Simulation summary

| formula | system | theory | remark | result |
|---|---|---|---|---|
| amorphous-phase In2O3 | O atom (bonded to 4 In at 2.12 to 2.17 Å), undefected host, quenched structure no. 6 | r²SCAN with semicore states | such values missed their lab check; a learned potential made the glass; the sign means little, as η is near 1 | ¹⁷O quadrupole coupling constant (C_Q) -1.72 MHz |
| amorphous Ga-Zn oxide (Ga:Zn = 5:1) | O atom (bonded to 3 Ga; 3.53 Å from the defect) at an O vacancy (charge 0; the missing O was bonded to 2 Ga and 1 Zn; nearest metals Zn at 1.6 Å, Ga at 1.7 Å, Ga at 1.7 Å, Ga at 3.2 Å and Ga at 3.7 Å) | LAK on r²SCAN geometries | such values missed their lab check; a learned potential made the glass | ¹⁷O quadrupole coupling constant (C_Q) 4.67 MHz |
| amorphous In-Ga oxide (In:Ga = 2:1) | O atom (bonded to 1 In and 2 Ga; 2.88 Å from the defect) at an O vacancy holding one H (charge +1; as H on metal; the missing O was bonded to 2 In and 2 Ga; nearest metals Ga at 1.8 Å, In at 2.2 Å, Ga at 2.3 Å, In at 2.4 Å and Ga at 3.4 Å) | LAK on r²SCAN geometries | such values missed their lab check; a learned potential made the glass; the structure isn't a minimum in HSE06; the sign means little, as η is near 1 | ¹⁷O quadrupole coupling constant (C_Q) 4.69 MHz |
| a-In–Ga–Zn–O with cation ratio In:Ga:Zn = 1:4:1 | O atom (bonded to 3 Ga; 3.63 Å from the defect) at an O vacancy holding one H (charge +1; as H on metal; the missing O was bonded to 2 Ga; nearest metals Ga at 1.8 Å, Ga at 2.4 Å, Zn at 2.7 Å, Ga at 2.9 Å and Zn at 3.0 Å) | LAK on r²SCAN geometries | such values missed their lab check; a learned potential made the glass | ¹⁷O quadrupole coupling constant (C_Q) 3.30 MHz |
| amorphous Ga2O3 | O atom (bonded to 3 Ga at 1.80 to 2.03 Å), defect-free, quenched sample 8 | LAK on r²SCAN geometries | such values missed their lab check; a learned potential made the glass | ¹⁷O quadrupole coupling constant (C_Q) 4.63 MHz |
| amorphous gallium-zinc oxide (2:1 Ga:Zn) | O atom (bonded to 2 Ga and 1 Zn; 3.12 Å from the defect) at an O vacancy (charge 0; the missing O was bonded to 2 Ga and 1 Zn; nearest metals Ga at 1.4 Å, Ga at 1.7 Å, Zn at 2.1 Å, Ga at 3.5 Å and Ga at 3.8 Å) | r²SCAN | such values missed their lab check; a learned potential made the glass | ¹⁷O quadrupole coupling constant (C_Q) 5.58 MHz; quadrupole asymmetry parameter η 0.31 |
| amorphous gallium-zinc oxide (1:5 Ga:Zn) | O atom (bonded to 1 Ga and 3 Zn; 2.94 Å from the defect) at interstitial H (charge -1; as a hydroxyl; nearest metals Zn at 2.5 Å, Zn at 2.6 Å, Zn at 2.7 Å, Zn at 2.8 Å and Zn at 2.9 Å) | LAK on r²SCAN geometries | such values missed their lab check; a learned potential made the glass; metals trap two of the electrons, and in HSE06 such forms are almost never as stable as charge +1; includes a lasting rearrangement of the glass | ¹⁷O quadrupole coupling constant (C_Q) -3.03 MHz |
| amorphous InGaZnO4 (cooled at 3 K/ps) | O atom (bonded to 1 In, 1 Ga and 1 Zn; 2.92 Å from the defect) at an O vacancy holding one H (charge +1; as H on metal; the missing O was bonded to 1 In, 1 Ga and 1 Zn; nearest metals Zn at 1.8 Å, In at 2.0 Å, Ga at 2.5 Å, Ga at 3.3 Å and In at 3.7 Å) | r²SCAN | such values missed their lab check; a learned potential made the glass; the sign means little, as η is near 1 | ¹⁷O quadrupole coupling constant (C_Q) 3.50 MHz; quadrupole asymmetry parameter η 0.93 |
| amorphous indium-gallium oxide (1:1 In:Ga) | O atom (bonded to 1 In and 2 Ga at 1.78 to 2.14 Å), undefected host, quenched structure no. 8 | r²SCAN with semicore states | such values missed their lab check; a learned potential made the glass | ¹⁷O quadrupole coupling constant (C_Q) 5.98 MHz |
| amorphous gallium-zinc oxide (1:1 Ga:Zn) | O atom (bonded to 4 Zn; 3.43 Å from the defect) at an O vacancy with one H 2.8 Å away (charge -1; as H on metal; the missing O was bonded to 2 Ga and 1 Zn; the metals nearest to the vacant site are Ga at 1.5 Å, Zn at 1.9 Å, Ga at 2.1 Å, Zn at 3.3 Å and Ga at 3.4 Å) | HSE06 on r²SCAN geometries | such values missed their lab check; a learned potential made the glass; metals trap two of the electrons | ¹⁷O quadrupole coupling constant (C_Q) 2.03 MHz |
| a-In–Ga–Zn–O with cation ratio In:Ga:Zn = 5:1:6 | O atom (bonded to 1 In, 1 Ga and 1 Zn; 3.32 Å from the defect) at interstitial H (charge -1; as H on metal; nearest metals Zn at 1.6 Å, In at 2.6 Å, Zn at 2.7 Å, Ga at 3.1 Å and Zn at 3.1 Å) | HSE06 on r²SCAN geometries | such values missed their lab check; a learned potential made the glass; usually not the lowest form at this charge; includes a lasting rearrangement of the glass | ¹⁷O quadrupole coupling constant (C_Q) 5.15 MHz |
| a-In–Ga–Zn–O with cation ratio In:Ga:Zn = 1:3:2 | O atom (bonded to 1 In, 1 Ga and 1 Zn at 1.87 to 2.13 Å), undefected host, quenched structure no. 8 | r²SCAN with semicore states | such values missed their lab check; a learned potential made the glass | ¹⁷O quadrupole coupling constant (C_Q) 4.10 MHz |